Calculated properties

| crystal | symmetry | case | functional | ħω_p (r2SCAN, incl. any SOC correction) [eV] |
|---|---|---|---|---|
| Hf4N3 | R-3m | - | the bands' velocities (r2SCAN, with PBEsol's spin-orbit correction) | 4.18 |
| InSnO2 | R-3m | - | the bands' velocities (r2SCAN, with PBEsol's spin-orbit correction) | 5.70 |
| CuZn3Te4 | P-43m | - | the bands' velocities (r2SCAN, with PBEsol's spin-orbit correction) | 2.67 |
| Zr6PdBi2 | P-62m | - | the bands' velocities (r2SCAN, with PBEsol's spin-orbit correction) | 3.14 |
| La4ThSb5 | I4/m | - | the bands' velocities (r2SCAN, with PBEsol's spin-orbit correction) | 2.70 |
| Nb2Sn | I4/mmm | - | the bands' velocities (r2SCAN, with PBEsol's spin-orbit correction) | 3.94 |
| BaHg2Sn2 | P4/nmm | spin-orbit: if heavy | the bands' velocities (r2SCAN, with PBEsol's spin-orbit correction) | 3.80 |
| Th2Ge3Sb | Cmmm | - | the bands' velocities (r2SCAN, with PBEsol's spin-orbit correction) | 3.77 |